First-principles data

Task: estimate the PBEsol result for Mo diffusion along the (11-23)[1-100] symmetric tilt grain boundary in hcp Ru (remark: the same calculation in r2SCAN missed its lab check; may depend on the cell's width).
Answer: activation energy in the easiest direction minus the bulk's -2.71 eV and activation energy in the easiest direction minus the bulk's, plus the segregation energy -3.09 eV

Task: estimate the RPBE result for F hopping along the Ir/TiN coincidence interface (Ir(111) ∥ TiN(111), Ti-terminated) (16:13 coincidence cell, rotation angle 13.9°, TiN strained by 0.8% and 0.8%) (remark: the same calculation in r2SCAN missed its lab check; an idealized interface; metastable, as the host can rebuild around the defect).
Answer: activation energy in the easiest direction minus the bulk's -0.79 eV and activation energy in the easiest direction minus the bulk's, plus the segregation energy -3.48 eV

Task: estimate the r²SCAN result for Mn diffusion along the Σ13 (431)[-111] symmetric tilt grain boundary in fcc Cu (remark: this method missed its lab check; may depend on the cell's width).
Answer: activation energy in the easiest direction minus the bulk's -0.36 eV and activation energy in the easiest direction minus the bulk's, plus the segregation energy -0.79 eV

Q: What does RPBE+D4 give for Mn diffusion along the coherent interface of Cu(111) with two sheets of h-BN (1:1 coincidence cell, rotation angle 0°, BN strained by 0.7% and 0.7%) (remark: the same calculation in r2SCAN missed its lab check; an idealized interface; the saddle lies below the minimum in this method, so it's no true barrier)?
A: The activation energy in the easiest direction minus the bulk's is -1.05 eV and the activation energy in the easiest direction minus the bulk's, plus the segregation energy is -1.19 eV.

Task: estimate the r²SCAN result for Zr diffusion along the coincidence interface of Cu(001) with TiN(001) (13:9 coincidence cell, rotation angle 33.7°, TiN strained by 1.5% and 1.5%) (remark: this method missed its lab check; an idealized interface; may depend on the cell's width).
Answer: activation energy in the easiest direction minus the bulk's 0.22 eV and activation energy in the easiest direction minus the bulk's, plus the segregation energy -1.24 eV

Q: What does HSE06 give for Si self-diffusion along the Σ7 (321)[-111] symmetric tilt grain boundary in diamond-cubic Si (Q = 0) (remark: not checked against measurements; not relaxed in its magnetic state)?
A: The activation energy in the easiest direction minus the bulk's is -1.35 eV.

Task: estimate the PBEsol result for grain boundary diffusion of Ru along the Σ5 (210)[001] symmetric tilt grain boundary in fcc Rh (remark: the same calculation in r2SCAN missed its lab check; not relaxed in its magnetic state).
Answer: activation energy in the easiest direction minus the bulk's -2.15 eV and activation energy in the easiest direction minus the bulk's, plus the segregation energy -2.20 eV